Formula  Symmetry  Functional  Field gradient Vzz at As [10²¹ V/m²]  Asymmetry η of the gradient at As  Quadrupole resonance frequency of ⁷⁵As [MHz]  Quadrupole coupling of ⁷⁵As [MHz]
SrRu2As2  I4/mmm  r²SCAN  3.09  0.00  11.6  23.2